Computed values

VTaGeC (space group P63mc, No. 186) | r²SCAN | interband part of Im ε(ω) at a photon energy of 3 eV 16 | interband part of Im ε(ω) at a photon energy of 5 eV 14
V2SrAs2 (space group I4/mmm, No. 139) | r²SCAN | interband part of Im ε(ω) at a photon energy of 0.5 eV 20 | interband part of Im ε(ω) at a photon energy of 0.75 eV 14 | interband part of Im ε(ω) at a photon energy of 1 eV 15 | interband part of Im ε(ω) at a photon energy of 1.25 eV 12 | interband part of Im ε(ω) at a photon energy of 1.5 eV 10 | interband part of Im ε(ω) at a photon energy of 2 eV 9.9
ZnMgYLa (space group F-43m, No. 216) | r²SCAN | interband part of Im ε(ω) at a photon energy of 3 eV 13 | interband part of Im ε(ω) at a photon energy of 5 eV 2.5
Rh3TbB (space group Pm-3m, No. 221) | r²SCAN | interband part of Im ε(ω) at a photon energy of 0.5 eV 18 | interband part of Im ε(ω) at a photon energy of 0.75 eV 13 | interband part of Im ε(ω) at a photon energy of 1 eV 11 | interband part of Im ε(ω) at a photon energy of 1.25 eV 17 | interband part of Im ε(ω) at a photon energy of 1.5 eV 16 | interband part of Im ε(ω) at a photon energy of 2 eV 27
GaIn2Ni7As2 (space group C2/m, No. 12) | r²SCAN | interband part of Im ε(ω) at a photon energy of 0.5 eV 94 | interband part of Im ε(ω) at a photon energy of 0.75 eV 75 | interband part of Im ε(ω) at a photon energy of 1 eV 56 | interband part of Im ε(ω) at a photon energy of 1.25 eV 46 | interband part of Im ε(ω) at a photon energy of 1.5 eV 31 | interband part of Im ε(ω) at a photon energy of 2 eV 19
Zn2Au2Sc (space group I4/mmm, No. 139) | r²SCAN | interband part of Im ε(ω) at a photon energy of 3 eV 12 | interband part of Im ε(ω) at a photon energy of 5 eV 7.5
PtNd (space group Cmcm, No. 63) | r²SCAN | interband part of Im ε(ω) at a photon energy of 3 eV 14 | interband part of Im ε(ω) at a photon energy of 5 eV 7.8
Sn6Rh7Hf4 (space group Im-3m, No. 229) | r²SCAN | interband part of Im ε(ω) at a photon energy of 0.5 eV 12 | interband part of Im ε(ω) at a photon energy of 0.75 eV 32 | interband part of Im ε(ω) at a photon energy of 1 eV 28 | interband part of Im ε(ω) at a photon energy of 1.25 eV 20 | interband part of Im ε(ω) at a photon energy of 1.5 eV 34 | interband part of Im ε(ω) at a photon energy of 2 eV 29
Sc2Sr2Ge2O (space group I4/mmm, No. 139) | r²SCAN | interband part of Im ε(ω) at a photon energy of 3 eV 10 | interband part of Im ε(ω) at a photon energy of 5 eV 5.0
SnFe3 (space group Pmmn, No. 59) | r²SCAN | interband part of Im ε(ω) at a photon energy of 3 eV 15 | interband part of Im ε(ω) at a photon energy of 5 eV 7.2
MoAlSi (space group Fdd2) | r²SCAN | interband part of Im ε(ω) at a photon energy of 0.5 eV 6.4 | interband part of Im ε(ω) at a photon energy of 0.75 eV 5.3 | interband part of Im ε(ω) at a photon energy of 1 eV 5.1 | interband part of Im ε(ω) at a photon energy of 1.25 eV 6.3 | interband part of Im ε(ω) at a photon energy of 1.5 eV 12 | interband part of Im ε(ω) at a photon energy of 2 eV 22
Au2Sc2Y (space group P4/mbm, No. 127) | r²SCAN | interband part of Im ε(ω) at a photon energy of 3 eV 6.7 | interband part of Im ε(ω) at a photon energy of 5 eV 6.9
Ru3Mn5 (space group Cmmm, No. 65) | r²SCAN | interband part of Im ε(ω) at a photon energy of 3 eV 23 | interband part of Im ε(ω) at a photon energy of 5 eV 8.5
PtRh2Ni (space group I-4m2, No. 119) | r²SCAN | interband part of Im ε(ω) at a photon energy of 0.5 eV 166 | interband part of Im ε(ω) at a photon energy of 0.75 eV 101 | interband part of Im ε(ω) at a photon energy of 1 eV 75 | interband part of Im ε(ω) at a photon energy of 1.25 eV 73 | interband part of Im ε(ω) at a photon energy of 1.5 eV 54 | interband part of Im ε(ω) at a photon energy of 2 eV 32
Cu11Sr3 (space group Immm, No. 71) | r²SCAN | interband part of Im ε(ω) at a photon energy of 3 eV 6.8 | interband part of Im ε(ω) at a photon energy of 5 eV 3.9
CuNi (space group I41/amd, No. 141) | r²SCAN | interband part of Im ε(ω) at a photon energy of 0.5 eV 49 | interband part of Im ε(ω) at a photon energy of 0.75 eV 28 | interband part of Im ε(ω) at a photon energy of 1 eV 30 | interband part of Im ε(ω) at a photon energy of 1.25 eV 46 | interband part of Im ε(ω) at a photon energy of 1.5 eV 29 | interband part of Im ε(ω) at a photon energy of 2 eV 17